HSE06 run on tetragonal GeVW (I4mm) finished: volume = 14 Å³/atom
PET-OMAD-S (machine-learned potential) run on tetragonal Cs₂GeHgSe₄ (I-4) finished: volume = 33 Å³/atom
PBEsol run on cubic intermetallic Ca₄Pd (Pm-3m) finished: lowest optical phonon at the zone centre (negative if imaginary) = 57.25 cm⁻¹
HISS run on HfCuRhIn (F-43m) finished: density of states within about 0.2 eV of the Fermi level = 0.468 states/eV per atom, mean Fermi velocity = 5.415 10⁵ m/s
PBEsol run on Pb7SnS8 (P4/mmm) finished: elastic constant C44 = 19.44 GPa, Poisson's ratio (Hill average) = 0.271, longitudinal speed of sound in a polycrystal = 3.724 km/s, transverse speed of sound in a polycrystal = 2.088 km/s, elastic Debye temperature = 235.1 K
HSE06 run on MgNiO2 (Pmmm), -1.5% uniaxial strain along [001] finished: magnetic moment = 0.0 μB/atom
HSE06 run on vanadium aluminium carbide MAX phase (P6₃/mmc), -1.5% biaxial strain in (10-10), no Poisson relaxation finished: calculated band gap = 0.0 eV [experiment: unstrained V2AlC (MAX phase, P63/mmc): band gap = 0 eV (a metal, no gap)]
rigid-ion Morse (force field) run on ilmenite-type ZnSiO3 (R-3), -0.75% uniaxial strain along [1-100] finished: lowest optical phonon at the zone centre (negative if imaginary) = 154.5 cm⁻¹
LDA run on Co4Zn (I4/m), at 4 GPa finished: density of states within about 0.2 eV of the Fermi level = 1.297 states/eV per atom, spin polarisation near the Fermi level = -65.82 %, largest spin moment on one atom = 1.411 μB
PBEsol run on cubic sodium tetraselenoantimonate finished: lowest optical phonon at the zone centre (negative if imaginary) = 59.80 cm⁻¹
PET-OMAD-S (machine-learned potential) run on BaMg2SbBi (P3m1) finished: volume = 32 Å³/atom
PET-OMat-S (machine-learned potential) run on Sc2SnSe (R-3m) finished: volume = 23 Å³/atom
HSE06 run on tetragonal intermetallic Sc₂CoIn (P4/mmm), -0.5% isotropic strain within the (100) plane finished: density of states within about 0.2 eV of the Fermi level = 0.367 states/eV per atom, spin polarisation near the Fermi level = -4.60 %, largest spin moment on one atom = 1.821 μB, energy relative to the unstrained cell = 0.283 meV/atom, mean in-plane stress, positive in tension = -0.534 GPa
r2SCAN run on orthorhombic iridium indium boride Ir₂In₂B (Immm), under 3 GPa finished: density of states within about 0.2 eV of the Fermi level = 0.298 states/eV per atom
HSE06 run on tetragonal CaCuNP (P4/nmm) finished: bulk modulus = 105 GPa
PBEsol run on rhombohedral intermetallic CsNa₂Au₃Bi₂ (R-3m) (remark: doubtful: it relaxed to a cell whose proportions differ from the given one's by over 8%) finished: volume = 28 Å³/atom